DFT results

Formula & Space group & Theory & Formation energy from the elements [eV atom⁻¹] & experiment \\
\hline
cubic MgO & F-43m, No. 216 & r2SCAN+D3(BJ) & -2.85 & MgO (Fm-3m): formation enthalpy -601.6 kJ/mol, or -3.118 eV/atom \\
monoclinic Sr$_{3}$Mg$_{3}$N$_{4}$ & P2/m, No. 10 & DFT (r2SCAN) & -0.68 & - \\